{"formula": "CdKAs", "sg": "P4/nmm", "xc": "r2SCAN+rVV10", "relative energy of the half-Heusler form [meV per atom]": 255}
{"formula": "SnScLi", "sg": "P4/nmm", "xc": "DFT-r2SCAN", "relative energy of the half-Heusler form [meV per atom]": 121}